At the Boltzmann equation in r2SCAN+rVV10 level, MgTe4Zn3 (#121) shows a Wigner coherence term as a fraction of the total lattice thermal conductivity at 300 K (r2SCAN, Boltzmann transport) of 0.72 %, a lattice thermal conductivity anisotropy ratio κ_max/κ_min at 300 K (BTE, r2SCAN) of 1.03, a lattice thermal conductivity along the least conductive direction at 300 K (BTE, r2SCAN) of 12.59 W/mK, an average frequency-normalised phonon linewidth at 300 K (Boltzmann transport, r2SCAN) of 1.04 % and a r2SCAN BTE lattice thermal conductivity at 300 K, averaged over x, y and z of 12.84 W/mK.
At the Boltzmann equation in r2SCAN+rVV10 level, BeGa2GeN4 (#82) shows a Wigner coherence term as a fraction of the total lattice thermal conductivity at 300 K (r2SCAN, Boltzmann transport) of 0.12 %, a lattice thermal conductivity anisotropy ratio κ_max/κ_min at 300 K (BTE, r2SCAN) of 1.07, a lattice thermal conductivity along the least conductive direction at 300 K (BTE, r2SCAN) of 74.17 W/mK, an average frequency-normalised phonon linewidth at 300 K (Boltzmann transport, r2SCAN) of 0.26 % and an average κ_lat (r2SCAN+vdW, 300 K) of 77.6 W/mK.
At the Boltzmann equation in r2SCAN level, MgGa2SiN4 (I-42m) shows a Wigner coherence term as a fraction of the total lattice thermal conductivity at 300 K (r2SCAN, Boltzmann transport) of 0.16 %, a lattice thermal conductivity anisotropy ratio κ_max/κ_min at 300 K (BTE, r2SCAN) of 1.10, a lattice thermal conductivity along the least conductive direction at 300 K (BTE, r2SCAN) of 80.96 W/mK, an average frequency-normalised phonon linewidth at 300 K (Boltzmann transport, r2SCAN) of 0.37 %, a r2SCAN BTE lattice thermal conductivity at 300 K, averaged over x, y and z of 86.31 W/mK and a r²SCAN κl,avg at T = 300 K and grain size d = 20 nm of 11.4 W/mK.
At the Boltzmann equation in r2SCAN+rVV10 level, Cs2HgSnTe4 (P4/nbm) shows a Wigner coherence term as a fraction of the total lattice thermal conductivity at 300 K (r2SCAN, Boltzmann transport) of 14.00 %, a lattice thermal conductivity anisotropy ratio κ_max/κ_min at 300 K (BTE, r2SCAN) of 1.67, a lattice thermal conductivity along the least conductive direction at 300 K (BTE, r2SCAN) of 0.50 W/mK, an average frequency-normalised phonon linewidth at 300 K (Boltzmann transport, r2SCAN) of 4.10 % and an average κ_lat (r2SCAN+vdW, 300 K) of 0.61 W/mK.
According to Boltzmann equation in r2SCAN+rVV10, SSe11 (#5) has a Wigner coherence term as a fraction of the total lattice thermal conductivity at 300 K (r2SCAN, Boltzmann transport) of 16.00 %, a lattice thermal conductivity anisotropy ratio κ_max/κ_min at 300 K (BTE, r2SCAN) of 4.14, a lattice thermal conductivity along the least conductive direction at 300 K (BTE, r2SCAN) of 0.70 W/mK, an average frequency-normalised phonon linewidth at 300 K (Boltzmann transport, r2SCAN) of 3.00 % and a r2SCAN BTE lattice thermal conductivity at 300 K, averaged over x, y and z of 1.46 W/mK.
At the Boltzmann equation in r2SCAN+rVV10 level, CdAlSbTe (R3m) shows a Wigner coherence term as a fraction of the total lattice thermal conductivity at 300 K (r2SCAN, Boltzmann transport) of 0.47 %, a lattice thermal conductivity anisotropy ratio κ_max/κ_min at 300 K (BTE, r2SCAN) of 1.40, a lattice thermal conductivity along the least conductive direction at 300 K (BTE, r2SCAN) of 6.47 W/mK, an average frequency-normalised phonon linewidth at 300 K (Boltzmann transport, r2SCAN) of 1.01 % and a r2SCAN BTE lattice thermal conductivity at 300 K, averaged over x, y and z of 8.18 W/mK.
At the Boltzmann equation in r2SCAN level, GeMn3O8 (#47) shows a Wigner coherence term as a fraction of the total lattice thermal conductivity at 300 K (r2SCAN, Boltzmann transport) of 0.98 % and an average frequency-normalised phonon linewidth at 300 K (Boltzmann transport, r2SCAN) of 0.76 %.
At the Boltzmann equation in r2SCAN level, Mg2O8Pt3 (#160) shows a Wigner coherence term as a fraction of the total lattice thermal conductivity at 300 K (r2SCAN, Boltzmann transport) of 0.55 %, a lattice thermal conductivity anisotropy ratio κ_max/κ_min at 300 K (BTE, r2SCAN) of 1.79, a lattice thermal conductivity along the least conductive direction at 300 K (BTE, r2SCAN) of 21.90 W/mK, an average frequency-normalised phonon linewidth at 300 K (Boltzmann transport, r2SCAN) of 0.51 % and an average lattice thermal conductivity at 300 K (r2SCAN) of 33.4 W/mK.